First-principles data

r2SCAN meta-GGA predicts that rhombohedral LuSc₃B₄O₁₂ in R32 has a formation energy of -3.26 eV per atom.
r2SCAN meta-GGA predicts that cubic NaBC₄N₄ (sodium tetracyanidoborate) in Fd-3m has a formation energy of 0.01 eV per atom.
r2SCAN+rVV10 gives Sr3BiO3I3 in P21/m a formation energy of -2.24 eV per atom.
r2SCAN meta-GGA predicts that tetragonal Ga₄Au₄Ba in I4/m (no spin) has a formation energy of -0.47 eV per atom.
r2SCAN+rVV10 gives trigonal NiZn₂F₆ in P-31m a formation energy of -2.47 eV per atom.
r2SCAN+rVV10 gives monoclinic NbLiN₂ in P2/m a formation energy of -1.08 eV per atom.
r2SCAN+rVV10 gives orthorhombic InMg₂LiTe₄ in Cmc2₁ a formation energy of -0.88 eV per atom.
vdW-DF3-opt2 gives triclinic AuHg₂AgO₄ in P-1 a formation energy of -0.31 eV per atom.
r2SCAN meta-GGA gives tetragonal Mn₂CoAgSe₄ in I-4 a formation energy of -0.55 eV per atom.
r2SCAN meta-GGA predicts that orthorhombic VNiF₄ in Cmmm has a formation energy of -2.66 eV per atom.
r2SCAN meta-GGA gives trigonal Ga₂Zn₄Nd₂As₇ in P-3m1 a formation energy of -0.69 eV per atom.
DFT (PBEsol) gives tetragonal NpCrO₆ in P4₂/m a formation energy of -2.18 eV per atom.
r2SCAN meta-GGA predicts that hexagonal CrMoB₄ in P-6m2 has a formation energy of -0.24 eV per atom.
r2SCAN+U predicts that NiTeO3·H2O in Pmn21 has a formation energy of -1.16 eV per atom.
HSE06 hybrid DFT gives monoclinic Ti₂GeO₆ in C2 a formation energy of -2.65 eV per atom.
r2SCAN meta-GGA gives hexagonal In₂ZnYb₂Li in P-6m2 a formation energy of -0.42 eV per atom.
r2SCAN meta-GGA gives SrLaAlO4 in Cmcm a formation energy of -3.44 eV per atom.
DFT (PBE) predicts that rhombohedral AlPtO₂ in R-3m has a formation energy of -1.94 eV per atom.
vdW-DF-cx predicts that trigonal Ta₂TlSe₄ in P3m1 has a formation energy of -0.73 eV per atom.
r2SCAN+U gives tetragonal FeMnZnF₆ in P4₂nm a formation energy of -2.69 eV per atom.
r2SCAN meta-GGA predicts that wurtzite InP in P63mc has a formation energy of -0.37 eV per atom. In the lab, InP (F-43m) shows a formation enthalpy of -88.7 kJ/mol (298 K).
r2SCAN meta-GGA predicts that trigonal V₂ZrBaO₈ in P-3m1 has a formation energy of -3.08 eV per atom.
r2SCAN+rVV10 gives TlReO4 in I41/a a formation energy of -1.66 eV per atom.
r2SCAN meta-GGA gives zinc-blende strontium monoxide in F-43m a formation energy of -2.77 eV per atom. When SrO (NaCl type, Fm-3m) is measured, the formation enthalpy is -592 kJ/mol (298 K).
r2SCAN+rVV10 gives monoclinic Rb₂SiSeS₂ in C2/m a formation energy of -1.27 eV per atom.
r2SCAN+rVV10 gives orthorhombic Hg₆B₈O₁₅ in Cmcm a formation energy of -1.87 eV per atom.
DFT (PBE) gives monoclinic Li₇CuO₁₁ in Cm a formation energy of -1.07 eV per atom.
r2SCAN meta-GGA predicts that orthorhombic Hg₂CsI₄Br in I222 (no spin) has a formation energy of -0.72 eV per atom.
DFT (PBE) gives cubic CuBaF₂ in Fm-3m a formation energy of -1.96 eV per atom.
r2SCAN meta-GGA predicts that orthorhombic dibarium silicate in Pnma has a formation energy of -3.26 eV per atom. When it is measured, the formation enthalpy is -2284.9 kJ/mol (298 K).
DFT (PBE) predicts that I in P3121 has a formation energy of 0.10 eV per atom.
r2SCAN+rVV10 gives KAs2Te in Pnma a formation energy of -0.50 eV per atom.